Calculated properties

Q: What does HSE06 on r2SCAN geometries give for an O atom (bonded to 3 Ga; 3.33 Å from the defect) at interstitial H (charge -1; as H on metal; nearest metals Ga at 1.6 Å, Ga at 1.8 Å, Zn at 2.8 Å, Ga at 3.1 Å and In at 3.2 Å) in amorphous In-Ga-Zn oxide (In:Ga:Zn = 1:4:1) (remark: such values missed their lab check; a learned potential made the glass; usually not the lowest form at this charge)?
A: The quadrupole coupling C_Q of ¹⁷O is 5.28 MHz.

Task: estimate the optB88-vdW//rev-vdW-DF2 result for the reaction Rh(Cp)* → Rh(cyclo[CCHCHCHCH])* + H* on Si-terminated MnP-type RhSi(011) (axes b < a < c) precovered with 15.2 Si per nm² (slab area 1.58 × 10⁻¹⁴ cm² per cell) (remark: the same calculation in rev-vdW-DF2 missed its lab check on clean surfaces' barriers; the surface itself rearranges; it binds differently on the clean surface).
Answer: energy of the transition state less that on the clean surface, both relative to the gas -0.43 eV

Q: What does r2SCAN give for diffusion of interstitial Cl in IrO2 (iridium(IV) oxide) in P4_2/mnm (resting state: Cl_O + kicked-out O) (remark: not checked against measurements; an unconverged hop may be higher; a lower path may have been missed; reaching this path from the most stable site may cost more)?
A: The migration barrier for diffusion in three dimensions (without zero-point energy) is 1.01 eV and the migration barrier for diffusion in three dimensions (with zero-point energy) is 1.01 eV.

Q: What does PBEsol on HSE06 geometries give for Mo on Al's site in wurtzite AlN in P63mc (charge -1, spin 2, about C1 symmetry, nucleus: Al with 4 N at 1.82 to 1.91 Å, 3.21 Å from the atom with the most spin) (remark: the isotropic part lacks core polarization)?
A: The isotropic ²⁷Al hyperfine coupling a is 8.41 MHz and the axial ²⁷Al hyperfine coupling b (A∥ = a + 2b) is -0.50 MHz.

Q: What does PBEsol on r2SCAN geometries give for dissolved Ge in W2C in P-31m (rich limits set by the pure elements or spontaneous vacancies, ignoring other compounds) (remark: not checked against measurements)?
A: The equilibrium activation energy of diffusion as an interstitial, from its most stable site (W-rich) is 3.11 eV and the equilibrium activation energy of diffusion as an interstitial, from its most stable site (C-rich) is 3.22 eV.

Task: estimate the PBEsol on HSE06 geometries result for Cl at the C position paired with vanadium at the Si position in 4H-carborundum (4H polytype, charge +1, spin 3/2, on the quasi-cubic site of C and the quasi-cubic site of Si, about Cs symmetry, nucleus: Si with 4 C at 1.85 to 1.93 Å, 2.7 Å from the atom with the most spin, mean of 2 alike).
Answer: net spin on the atom (in its Voronoi cell) 0.026 electrons

Q: What does rev-vdW-DF2 give for Ir(Me-amd)(CO)2* → Ir(CH3NC(CH3)NCH2)(CO)2* + H* on Ir(111) with 6.2 CN nm⁻² preadsorbed (1.61 nm² cell, Me-amd: N,N'-dimethylacetamidinate) (remark: the layer rearranges into a higher form than its reference, and a lower one may exist; the search may have missed a lower arrangement of the layer)?
A: The C-H distance in the transition state (breaking bond) is 1.76 Å, the magnitude of the transition state's imaginary frequency (rigid slab) is 225 cm-1, the net Bader charge on the adsorbate in the transition state is 1.76 e and the zero-point correction to the forward barrier is -0.16 eV.

Task: estimate the G0W0@ωB97X-D3(BJ)//ωB97X-D3(BJ) result for gaseous SbCl2(NHMe) (name: dichloro(methylamido)antimony) (remark: not checked against measurements).
Answer: binding energy of occupied level 2 (counted from the highest, with levels of like energy grouped) 10.3 eV, binding energy of occupied level 3 (counted from the highest, with levels of like energy grouped) 11.3 eV, binding energy of occupied level 4 (counted from the highest, with levels of like energy grouped) 11.7 eV, binding energy of occupied level 5 (counted from the highest, with levels of like energy grouped) 12.4 eV, binding energy of occupied level 6 (counted from the highest, with levels of like energy grouped) 13.2 eV and binding energy of occupied level 7 (counted from the highest, with levels of like energy grouped) 13.4 eV

Task: estimate the r2SCAN ΔSCF result for an In atom (with a share of the trapped electrons; neighbours O at 2.10, 2.13, 2.26 and 2.47 Å; nearest metal In at 2.75 Å; 2.95 Å from the defect) at interstitial H (charge -1; as a hydroxyl; nearest metals Zn at 2.3 Å, Zn at 2.4 Å, In at 3.0 Å, Ga at 3.0 Å and In at 3.0 Å) in InGaZnO4 (amorphous, quench rate = 270 K/ps) (remark: not checked against measurements; a learned potential made the glass; metals trap two of the electrons, and in HSE06 such forms are almost never as stable as charge +1; without the cell's charged background, about 0.2 eV higher per unit of positive charge).
Answer: core-level In 3d binding-energy shift (relative to its element's mean in the defect-free film) -0.36 eV

Task: estimate the HSE06 result for an As antisite on the B site paired with Si at the B position (As_{B}–Si_{B}) in cubic boron monoarsenide in F-43m (most favourable atomic arrangement for each defect charge) (remark: the pair may not be bound; it may have changed its form; not checked against measurements).
Answer: transition level above the valence band top at -2% biaxial strain in the (001) plane in the most favourable orientation (+1/0) 1.166 eV, transition level above the valence band top at +2% biaxial strain in the (001) plane in the most favourable orientation (+1/0) 1.215 eV and transition level above the valence band top at +1% strain under uniaxial stress along [110] in the most favourable orientation (+1/0) 1.394 eV

Task: estimate the r2SCAN with HSE06 band edges + a polaron self-interaction correction result for Sc at the Zn position (Sc_{Zn}) in cubic zinc monosulfide (remark: less sure for a partly filled d or f shell; the host's gap may be too narrow; this method missed its lab check).
Answer: transition level above valence band (+1/0) 2.63 eV and transition level below conduction band (+1/0) 0.74 eV
Experimentally, ZnS (phase not stated) has a defect level below the conduction band of 0.35 eV (for Sc, donor, Zn site) and a defect level below the conduction band of 0.35 eV (for Sc, donor, on Zn site).

Task: estimate the r2SCAN result for an O atom (bonded to 1 In, 1 Ga and 1 Zn; 3.44 Å from the defect) at an O vacancy with one H 4.0 Å away (charge -1; as H on metal; the missing O was bonded to 2 In and 2 Zn; the metals nearest to the vacant site are In at 1.3 Å, In at 1.7 Å, In at 2.8 Å, Zn at 3.8 Å and Ga at 3.8 Å) in amorphous oxide with a metal composition of In:Ga:Zn = 3:1:2 (remark: not checked against measurements; a learned potential made the glass; metals trap two of the electrons, and in HSE06 such forms are almost never as stable as charge +1; without the cell's charged background, about 0.2 eV higher per unit of positive charge; with the core hole its sign may differ).
Answer: initial-state O 1s binding-energy shift (relative to its element's mean in the defect-free film) 0.00 eV and initial-state O 1s binding-energy shift (relative to the same atom without the defect) -0.23 eV

Q: What does r2SCAN ΔSCF on r2SCAN+rVV10 geometries give for an Al atom (in AlCl2; bonded to 2 Cl, and to 3 Co of the surface) of the adsorbed product of the step AlCl3 → AlCl2* + Cl* on adsorbate-free Co(0001) (coverage = 1.19/nm2) (remark: its lab check passed, but had no case like this; its calibration, in a metal, may not carry over; the product may have lower forms)?
A: The core-level Al 2p3/2 binding energy (from the Fermi level, calibrated to one measured line) is 73.52 eV.

Q: What does HSE06 ΔSCF on r2SCAN+rVV10 geometries give for a B atom (in B2H5; bonded to 3 H and B, and to N of the surface; B-B 1.85 Å, B-surface N 1.59 Å) of reacted B2H6 (split into B2H5 (on N and Si) and H (on Si)) on bare (0001) face of beta-Si3N4 (coverage = 0.67/nm2) (remark: its lab check passed, but had no case like this; the surface is metastable, as it has a lower form; other products may be lower)?
A: The core-level B 1s binding energy (from the vacuum level of the adsorbate-free surface, calibrated to one measured line) is 195.47 eV.

Task: estimate the DD-PBE0 on HSE06 geometries result for Ge on Al's site next to Zr on Al's site in α-Al2O3 in R-3c (charge -1, spin 1/2, about C3 symmetry, nucleus: O with 4 Al at 1.86 to 1.98 Å, 3.03 Å from the atom with the most spin, mean of 3 alike).
Answer: isotropic ¹⁷O hyperfine coupling a -18.3 MHz, axial ¹⁷O hyperfine coupling b (A∥ = a + 2b) -2.33 MHz, quadrupole coupling eQVzz/h of ¹⁷O 2.26 MHz and net spin on the atom (in its Voronoi cell) 0.028 electrons

Task: estimate the r2SCAN result for Se on Si's site near the interface of pseudomorphic Si0.75Ge0.25 on Si(001) (2.0 Å into the Si from interface 1, at a site bonded to 4 Si, Fermi level at the VBM of Si0.75Ge0.25, against trigonal Se and Si) (remark: one site in one model; not checked against measurements).
Answer: formation energy (charge +2) 1.19 eV, formation energy (charge +1) 1.19 eV and formation energy (charge 0) 1.54 eV

Q: What does LAK ΔSCF on r2SCAN geometries give for a Ti atom (bonded to 2 C at 2.08 to 2.09 Å, 1 O at 2.08 Å and 2 Al at 2.86 to 2.91 Å; bonded to the added O; 2.1 Å into the electrode from the electrode's other outer plane) at interstitial O (4.0 Å into the electrode from the electrode's outer plane) in a stack of amorphous HfO2 layer between (001)-oriented Ti3AlC electrodes (remark: atoms' shifts narrowly missed their lab check; one small model of the interface; the stack's own moments are left out)?
A: The core-level Ti 2p3/2 binding energy (from the Fermi level, calibrated to one measured line) is 454.45 eV and the core-level Ti 2p binding-energy shift (relative to the mean line inside the electrode without the defect) is 0.28 eV.

Task: estimate the HSE06 on r2SCAN geometries result for an O atom (bonded to 3 In at 2.07 to 2.20 Å) in amorphous ternary oxide containing indium and zinc in a mole ratio of 2 to 1 (defect-free, melt-quenched sample 5) (remark: such values missed their lab check; a learned potential made the glass; the sign means little, as η is near 1).
Answer: quadrupole coupling C_Q of ¹⁷O -3.48 MHz

Q: What does r2SCAN+rVV10 on rev-vdW-DF2 geometries give for an ordered monolayer of the sulfonic acid C18H38O3S (R-SO3H → RSO3* + H*, R = octadecyl, H* on a surface anion) on unfunctionalized MgO(100) (remark: this kind of calculation missed its lab check)?
A: The packing density with the lowest energy per molecule (out of 3.25, 3.79 and 4.55) is 4.55 molecules/nm².

Task: estimate the HSE06 on r2SCAN geometries result for CdS (cadmium monosulfide) in F-43m (under uniaxial tension along [100], all other stress components relaxed) (remark: past the first instability in r2SCAN; on a coarse k-mesh that may miss the band edges).
Answer: band gap (at r2SCAN's highest stress) 0.00 eV

Task: estimate the r2SCAN result for an O atom (bonded to 1 In and 3 Zn; 3.63 Å from the defect) at interstitial H (charge +1; as a hydroxyl; nearest metals Zn at 2.4 Å, Zn at 2.5 Å, In at 2.6 Å, In at 2.9 Å and Zn at 2.9 Å) in amorphous ternary oxide containing indium and zinc in a mole ratio of 1 to 3 (remark: such values missed their lab check; a learned potential made the glass; includes a lasting rearrangement of the glass; the sign means little, as η is near 1).
Answer: quadrupole coupling C_Q of ¹⁷O 3.39 MHz and field-gradient asymmetry η 0.90

Q: What does HSE06 give for interstitial B in BN in F-43m (net spin 1 μB at charge +2 and 0 μB at charge +1) (remark: one charge is never the lowest (negative U); one vibration describes it poorly; such values missed their lab check)?
A: The Huang Rhys factor (charge +2, from the geometry of charge +1) is 13, the effective phonon energy (charge +2, along the +2/+1 configuration coordinate) is 89 meV, the Huang Rhys factor (charge +1, from the geometry of charge +2) is 28 and the effective phonon energy (charge +1, along the +2/+1 configuration coordinate) is 92 meV.

Task: estimate the harmonic transition-state theory on RPBE//rev-vdW-DF2 result for CH2N(ads) → HCN(ads) + H(ads) on the Pt(111) surface.
Answer: log10 of the forward rate constant in s⁻¹ (200 °C) 3.0, log10 of the forward rate constant in s⁻¹ (300 °C) 4.8, log10 of the forward rate constant in s⁻¹ (400 °C) 6.1 and log10 of the backward rate constant in s⁻¹ (300 °C, per site at unit coverages) 2.7

Task: estimate the r2SCAN+rVV10 result for an O atom (bonded to Mo) of intact adsorbed MoOCl4 on p(2×2) asymmetric-dimer reconstruction of clean Ge(100) (coverage = 0.78/nm2) (remark: at best metastable, as a reacted form is lower).
Answer: bond length O-Mo 1.63 Å and height above the adsorbate-free surface's top heavy atom 3.5 Å